DFT results

Formula & Space group & Case & Theory & Remark & Result & experiment \\
\hline
scandium iridium cobalt germanide (ScIrCoGe) & F-43m & at 15 GPa & PBEsol & - & mean density of states in a window of roughly ±0.2 eV centred on E_F 0.356 states/eV per atom; average Fermi velocity 3.977 10⁵ m/s; spin polarization around the Fermi energy 67.88 %; max. atomic spin moment m_s 0.903 μ_B & - \\
Hf3Ni3Ge2Si & P-62m & +3.6% biaxial strain in the (10-10) plane & PBEsol & - & mean density of states in a window of roughly ±0.2 eV centred on E_F 0.504 states/eV per atom; E(ε) − E(0) 29.27 meV/atom; mean biaxial stress (tension positive) 8.608 GPa & - \\
trimagnesium diphosphide & C2/m & - & SevenNet-l3i5 (machine-learned potential) & - & G_H 24.75 GPa; modulus of elasticity (Hill average) 65.70 GPa; Poisson's ratio ν_H in the Hill approximation 0.327; longitudinal sound velocity v_l (polycrystalline) 6.593 km s⁻¹; transverse elastic wave velocity in the polycrystal 3.340 km s⁻¹; elastic-constant Debye temperature T_D 409.3 K & - \\
Mg3GeZn3O7 & R3m & - & r2SCAN & - & V/N 12.4 Å3/atom & - \\
Sc3WN4 & P2/c & - & PBEsol & - & E_form -1.72 eV atom⁻¹ & - \\
thorium copper antimonide (ThCu2Sb2) & P-3m1 & +0.75% biaxial strain in the (0001) plane & PBEsol & - & V/N 22.9 Å3/atom & - \\
lead tin sulfide (Pb2SnS3) & Pmmn & +1% biaxial strain in the (001) plane, other dimensions held & evGW0@r²SCAN & - & theoretical band-gap energy 1.22 eV & - \\
NbZr2SiC4 & P3m1 & - & MACE-MPA-0 (machine-learned potential) & - & V/N 14.6 Å3/atom & - \\
CsCaSbCl6 & P312 & +1% biaxial strain in the (0001) plane & HSE06 & - & lattice parameter a 7.179 Å; cell length c 7.557 Å; density 2.498 g/cc; ⟨d_NN⟩ 2.772 Å; shortest Sb–X distance (X in the first shell) 2.664 Å; longest Sb bond length in the first coordination shell 2.664 Å & - \\
YPt2Zn3 & P6/mmm & - & rMS-RPBEl & doubtful & mean density of states in a window of roughly ±0.2 eV centred on E_F 0.450 states/eV per atom & - \\
C14H4S12 & P-1 & -3% biaxial strain in the (001) plane & rVV10 & - & theoretical direct band gap 0.917 eV & - \\
niobium(II) sulfide & I41md & - & PBEsol+DMFT & - & largest screened d-shell local moment in the paramagnetic phase 0.097 μ_B; largest equal-time local magnetic moment of any d shell 1.707 μ_B; quasiparticle mass renormalisation 1.106 & - \\
Mn3PtNi2 intermetallic & Pmma & - & rev-vdW-DF2 & - & magnetization M 2.13 μB/atom & - \\
MnCo3Pd2Ni2 intermetallic & P-4m2 & - & LDA & - & V/N 11.4 Å3/atom & - \\
zinc hafnium zirconium nitride (Zn2HfZrN4) & P2/m & - & PBEsol & - & mean bond length between the Zn site and its 6 nearest neighbours 2.263 Å & - \\
dibismuth tritelluride & Imm2 & - & PBEsol & - & density 7.693 g/cc; ⟨d_NN⟩ 2.986 Å; lattice parameter a 4.382 Å; lattice parameter b 16.72 Å; cell length c 4.718 Å; mean bond length between the Bi site and its 4 nearest neighbours 3.084 Å & Bi2Te3 (tetradymite, R-3m): density 7.73 g/cm³ \\